DFT results

crystal & case & theory & remark & result \\
\hline
noncrystalline SiO$_2$ with a mixed termination of Me3SiO (2.1 per nm²) and OH (2.1 per nm²) & etch step (*O)3Si(OH) + HF(g) + H2O(g) → (*O)2SiF(OH) + *OH + H2O(g) (HF breaking the Si-O back bond, with H2O as the proton's relay), four-coordinate Si site, Si-O = 1.60/1.61/1.62/1.65 Å in the initial state, 1.61 Å bond dissociates, 1.45 nm² periodic cell & HSE06-D3(BJ)//r2SCAN+rVV10 with a ωB97M-V cluster correction & r2SCAN+rVV10 missed its lab check on barriers; a higher saddle may lie on the way; a lower path may exist; one patch of a glass that a learned potential made; one site of one small amorphous model & intrinsic activation barrier (referenced to the adsorbed reactants) 1.50 eV; ΔE‡ measured from the separated reactants 0.43 eV \\
hydroxylated α-Al$_2$O$_3$(0001) with 15.3 bridging OH per nm² & reaction O-H* + O-W(NtBu)2(NMe2)* → (O)2W(NtBu)2* + HNMe2 (later ligand exchange; following O-H* + W(NtBu)2(NMe2)2 → O-W(NtBu)2(NMe2)* + HNMe2; the grafted W is bonded to one O and two OH of the surface), cell area 1.37 nm² & r2SCAN+rVV10 & this method missed its lab check on barriers & reaction barrier 0.09 eV; reverse energy barrier from the product state before desorption 0.11 eV \\
amorphous Si$_3$N$_4$ surface bearing 4.3 fluorine atoms and 4.3 NH groups per square nanometer & etch step (*N)SiF3 + H(g) → *N• + SiHF3(g) (H• breaking the last Si-N back bond, from the Si side; once the site has reacted with 2 HF), pre-reaction Si–F 1.57/1.58/1.58 Å, Si–N 1.67 Å at the reacting Si, 1.67 Å bond cleaved, 1.16 nm² in-plane cell & rev-vdW-DF2//r2SCAN+rVV10 & r2SCAN+rVV10 missed its lab check on barriers; any barrier to the etchant's arrival is left out; its edge-sharing tetrahedra may be unusually reactive; no saddle was found; one patch of a glass that a learned potential made; one site of one small amorphous model; semilocal DFT tends to lower or remove radicals' barriers; the surface is metastable, as it has a lower form & intrinsic activation barrier (referenced to the adsorbed reactants) 0.91 eV; overall reaction barrier, taken as the greatest climb from any state to a later one on the energy profile including desorption 0.91 eV \\
zinc-blende ZnS(110) with one H$_2$S per top-layer Zn, one third dissociated into SH and H & etch step *Zn + *SH + HI(g) → *Zn-I + H2S(g) (HI turning SH into H2S), 1.22 nm² supercell & ωB97M-V//r2SCAN+rVV10 & not checked against measurements; a higher saddle may lie on the way; no saddle was found & activation energy referenced to the starting configuration of the path 0.25 eV \\
2×1-reconstructed Ge(001), otherwise H-terminated & reaction Ga(CH3)2* + H* → GaCH3* + CH4(g) (elimination from an adsorbed fragment; the group's CH3 leaves with the other site's H) at the two atoms of one dimer (Ge-Ga(CH3)2 and Ge-H), 2.56 nm² supercell & ωB97M-V//r2SCAN+rVV10 & not checked against measurements & ΔE‡ 2.08 eV; energy barrier of the reverse surface reaction, from adsorbed products 1.41 eV \\
Si$_{0.5}$Ge$_{0.5}$(100)-(2×1):H (one H per dimer atom) & etch step (*Ge)2(*SiH)Ge• + CF4(g) → (*Ge)2(*SiH)GeF + CF3(g) (the dangling bond taking F from CF4), cell area 1.22 nm² & HSE06-D3(BJ)//r2SCAN+rVV10 with a ωB97M-V cluster correction & r2SCAN+rVV10 missed its lab check on barriers; one random arrangement of the alloy; semilocal DFT tends to lower or remove radicals' barriers & intrinsic activation barrier (referenced to the adsorbed reactants) 1.96 eV; ΔE‡ measured from the separated reactants 1.82 eV; backward activation energy E$_a$,b (adsorbed products as reference) 1.18 eV; overall reaction barrier, taken as the greatest climb from any state to a later one on the energy profile including desorption 1.96 eV \\
2×1-reconstructed Si(001), otherwise H-terminated & reaction In(CH3)3(g) → In(CH3)2* + CH3* (dissociative adsorption) at neighbouring atoms of two dimers in one row (bare Si and bare Si), 2.36 nm² supercell & r2SCAN+rVV10 & this method missed its lab check on barriers; a lower path may exist; no saddle was found & reaction barrier referenced to the starting point of the path 0.00 eV \\
fluorinated β-Ga2O3(010), with 11.6 F per nm² & ligand transfer F* + SiCl2(CH3)2 → Cl* + SiFCl(CH3)2, which hands Cl to a top Ga atom (originally bonded to 3 F and 2 O), 1.37 nm² cell & rev-vdW-DF2//r2SCAN+rVV10 & r2SCAN+rVV10 missed its lab check on barriers; the surface is metastable, as it has a lower form & ΔE‡ relative to the adsorbed state 0.20 eV; energy of the TS referenced to the separated reactants -0.55 eV; transition-state energy relative to the adsorbed products 0.43 eV \\
clean GaAs(110) & reaction H2S(g) → SH* + H* (dissociative adsorption; SH goes to the Ga atom and H to the As atom) at two bonded surface atoms (bare Ga and bare As), 1.35 nm² cell & ωB97M-V//r2SCAN+rVV10 & r2SCAN+rVV10 missed its lab check on barriers & transition-state energy relative to the adsorbed state 1.18 eV; apparent barrier referenced to separated reactants 0.42 eV; barrier for the reverse reaction 1.36 eV \\
TiN(111), with a full layer of O in the places of the next N, and H on one O in three & reaction O-H* + SiH3(NiPr2) → O-SiH3* + HNiPr2 (first ligand exchange), 0.93 nm² cell & rev-vdW-DF2//r2SCAN+rVV10 & r2SCAN+rVV10 missed its lab check on barriers & transition-state energy relative to the adsorbed state 0.45 eV; apparent barrier referenced to separated reactants -0.43 eV; ΔE‡_rev (referenced to an intermediate) 0.72 eV; energetic span of the reaction path, desorption included (largest rise from any state to a later one) 0.52 eV \\